Q: What does PBE give for VHI (P63/mmc)?
A: The volume is 23.8 Å³/atom.

Q: What does PBE+D3(BJ) give for NbReS2Se2 (R3m)?
A: The volume is 18.6 Å³/atom.

Task: estimate the rigid-ion Morse (force field) result for protoenstatite (MgSiO3) (+2.4% biaxial strain in (001), no Poisson relaxation).
Answer: energy relative to the unstrained cell 7.237 meV/atom and mean in-plane stress, positive in tension 3.990 GPa

Task: estimate the LDA result for TiF2 (Fm-3m).
Answer: net magnetic moment 0.67 μB/atom